First-principles data

Task: estimate the r²SCAN+rVV10 result for the reaction N-H* + MoO2Cl2 → N-MoO2Cl* + HCl at a full inhibitor layer of butanoic acid (bound by nPrCOOH + NH2* → C4H7O2* + NH3; 4.3 per nm²) on amorphous Si3N4 with surface densities of 4.3 NH2 and 4.3 NH per nm² (slab cell with a surface area of 1.16 nm²) (remark: one patch of a glass that a learned potential made; the slab has a lower form).
Answer: atoms-in-molecules (AIM) charge of the reacting N atom at the transition state -1.96 e, atoms-in-molecules (AIM) charge of the reacting H atom at the transition state 0.42 e, atoms-in-molecules (AIM) charge of the reacting Mo atom at the transition state 2.49 e and atoms-in-molecules (AIM) charge of the reacting Cl atom at the transition state -0.53 e

Q: What does r²SCAN+rVV10 give for the reaction [C6H5N]H* + MoO2Cl2 → [C6H5N]MoO2Cl* + HCl at a full inhibitor layer of aniline (bound by aniline → C6H6N* + H*; 1.4 per nm²) on dehydrated amorphous SiO2 with 1.4 free OH groups per nm² and strained, exposed Si atoms (slab cell with a surface area of 1.45 nm²) (remark: one patch of a glass that a learned potential made; the slab has a lower form)?
A: The atoms-in-molecules (AIM) charge of the reacting N atom at the transition state is -1.62 e, the atoms-in-molecules (AIM) charge of the reacting H atom at the transition state is 0.43 e, the atoms-in-molecules (AIM) charge of the reacting Mo atom at the transition state is 2.50 e and the atoms-in-molecules (AIM) charge of the reacting Cl atom at the transition state is -0.58 e.